According to DFT-r2SCAN, Au2PdMg3Sc3 (space group P-62m, no. 189) has a ρλ along the worst axis of 19.1 ×10⁻¹⁶ Ω m².